monoclinic YAlTe2 in Pm by PET-MAD-S 1.6 (machine-learned potential) => Hill-averaged shear modulus GH 29.98 GPa, Hill Young's modulus EH 75.33 GPa, Hill-averaged Poisson ratio 0.256, longitudinal wave velocity of the polycrystalline aggregate 4.003 km s⁻¹, transverse elastic wave velocity in the polycrystal 2.292 km s⁻¹, Debye temperature (elastic) 252.7 K
cubic W6AlSi in Pm-3 by HSE06 => calculated band gap Eg 0.00 eV
rhombohedral In4Al3As2Sb5 in R3m, under uniaxial strain of +3% in the [0001] direction, other dimensions fixed by PBEsol => energy relative to the unstrained structure 7.895 meV atom⁻¹, σ (uniaxial, tension positive) 2.721 GPa
CsLiTeBrCl5 in P1 by PBEsol => CBM effective mass 1.77 m₀